We ran r2SCAN on a (11-20) thin film of ZnAgPdBa (thickness of about 9 Å, with substitution of the outermost Ag by Au) and found that its WF is 3.1 eV.
We ran optPBE-vdW on tetragonal IrRuO<sub>4</sub>(110) surface (space group I4<sub>1</sub>md, tetragonal) (8.9 Å slab) and found that its WF is 6.0 eV.
When tetragonal CuHfSi<sub>2</sub>(100) surface (space group P4/nmm, tetragonal) (9.1 Å slab) is calculated with r2SCAN+SOC, the WF is 4.5 eV.
When tetragonal Ga<sub>4</sub>Mn<sub>2</sub>Y(101) surface (space group I4/mmm, tetragonal) (4.0 Å slab) is calculated with HSEsol, the WF is 4.6 eV.
We ran r2SCAN on orthorhombic WTaN<sub>2</sub>(110) surface (space group Cmc2<sub>1</sub>, orthorhombic) (8.1 Å slab) and found that its WF is 3.8 eV.
When the (001) surface of Nb2W (space group I4/mmm) (9.7 Å film) is calculated with LDA, the WF is 3.4 eV.
We ran PBEsol on hexagonal BiCuSr(11-20) surface (space group P-6m2, hexagonal) (18.2 Å slab) and found that its WF is 3.5 eV.
We ran r2SCAN on tetragonal Ni<sub>2</sub>Rh<sub>4</sub>Ti<sub>2</sub>B(101) surface (space group I4/mmm, tetragonal) (17.7 Å slab) and found that its WF is 5.2 eV.
We ran r2SCAN on a neutral Se vacancy (V<sub>Se</sub>) (next to 3 Sn) in a sheet of Sn<sub>2</sub>TaSe<sub>6</sub> (27 atoms per supercell) and found that its WF is 5.3 eV.
We ran MGGAC on monoclinic Au<sub>8</sub>Pd<sub>2</sub>Y(100) surface (space group C2/m, monoclinic) (21.6 Å slab) and found that its WF is 4.7 eV.
We ran EV93 on rhombohedral ZnSnSbBi(11-20) surface (space group R3m, rhombohedral) (6.8 Å slab) and found that its WF is 4.3 eV.
When a (100) thin film of Sc<sub>3</sub>SiSe (about 15 Å thick, orientation given in the ordered crystal's axes, with iron in place of the outermost scandium) is calculated with r2SCAN (remark: doubtful), the WF is 4.3 eV.
We ran optB88-vdW on tetragonal Ni<sub>2</sub>PtRh(100) surface (space group I-4m2, tetragonal) (7.3 Å slab) and found that its WF is 5.2 eV.
We ran N12 on the (100) surface of CaLa2Ni2 (space group Cmmm) (6.2 Å film) and found that its WF is 2.6 eV.
We ran HSE06 on monoclinic Mo<sub>3</sub>W<sub>4</sub>(001) surface (space group C2/m, monoclinic) (5.2 Å slab) and found that its WF is 4.0 eV.
When hexagonal In<sub>3</sub>IrCa<sub>3</sub>Ge<sub>2</sub>(10-10) surface (space group P-62m, hexagonal) (19.0 Å slab) is calculated with r2SCAN, the WF is 3.2 eV.
We ran PBEsol on the (110) surface of AuSn (space group Pnma) (9.9 Å film) and found that its WF is 4.3 eV.
When a (11-20) thin film of ZrKTe<sub>2</sub> (about 8 Å thick, orientation given in the ordered crystal's axes, with sodium in place of the outermost potassium) is calculated with vdW-DF-C09, the WF is 3.8 eV.
When cubic IrZrScMg(110) surface (space group F-43m, cubic) (14.1 Å slab) is calculated with r2SCAN+D3(BJ)-ATM (remark: doubtful: the cells may differ in a second way, such as a distortion that only some of them made, so their differences needn't come from the stated change), the WF is 3.1 eV.
We ran HSE03 on monoclinic RhNb(010) surface (space group P2<sub>1</sub>/m, monoclinic) (11.4 Å slab) and found that its WF is 4.5 eV.
When monoclinic Ni<sub>2</sub>Pt<sub>2</sub>CoMn(001) surface (space group P2/m, monoclinic) (6.3 Å slab) is calculated with BEEF-vdW, the WF is 5.2 eV.
We ran LDA on the (11-20) surface of CoWP2 (space group P63/mmc) (6.5 Å film) and found that its WF is 5.1 eV.
When tetragonal Mg<sub>3</sub>Ge<sub>2</sub>(100) surface (space group P4<sub>3</sub>2<sub>1</sub>2, tetragonal) (8.0 Å slab) is calculated with LDA, the WF is 4.0 eV.
When tetragonal Pt<sub>4</sub>V(110) surface (space group I4/m, tetragonal) (4.3 Å slab) is calculated with rMS-RPBEl, the WF is 5.3 eV.
We ran r2SCAN on a (110) film of Sr2Au2Bi (about 14 Å thick (on the ordered crystal's own axes), with La for the outermost Sr) (remark: doubtful) and found that its WF is 2.9 eV.
When the (11-20) surface of MgZr2N (space group R3m) (8.2 Å film) is calculated with r2SCAN, the WF is 3.1 eV.
We ran HISS on hexagonal GaPd<sub>2</sub>La(10-10) surface (space group P6<sub>3</sub>/mmc, hexagonal) (11.4 Å slab) and found that its WF is 3.3 eV.
When tetragonal W<sub>3</sub>Ta<sub>5</sub>(110) surface (space group P4/mmm, tetragonal) (11.4 Å slab) is calculated with PBEsol, the WF is 4.8 eV.
We ran optPBE-vdW on As substituting for Te (site 5 of 6) in a sheet of Bi2SbGaTe6 (1 in 12) (remark: doubtful) and found that its WF is 5.4 eV.
When tetragonal Ga<sub>3</sub>RhSc<sub>4</sub>(110) surface (space group P4/mmm, tetragonal) (4.7 Å slab) is calculated with r2SCAN+SOC, the WF is 3.7 eV.
When a (100) thin film of Pd<sub>7</sub>ScGe<sub>2</sub> (about 8 Å thick, orientation given in the ordered crystal's axes, with nickel in place of the outermost palladium) is calculated with r2SCAN (remark: doubtful: the cells may differ in a second way, such as a distortion that only some of them made, so their differences needn't come from the stated change), the WF is 4.4 eV.
We ran r2SCAN on trigonal ZrHfCSb(11-20) surface (space group P-3m1, trigonal) (6.8 Å slab) and found that its WF is 3.8 eV.